Q: What does DFT (r2SCAN) give for P diffusion along the Σ13 (31-40)[0001] symmetric tilt grain boundary in hcp Ru (remark: this method missed its lab check)?
A: The migration energy of the P–vacancy pair on Ru sites along [0001] is 1.53 eV, the migration energy of the P–vacancy pair on Ru sites along [5-720] is 2.51 eV, the phosphorus interstitial or interstitialcy migration barrier in the [0001] direction is 1.54 eV and the phosphorus interstitial or interstitialcy migration barrier in the [5-720] direction is 1.91 eV.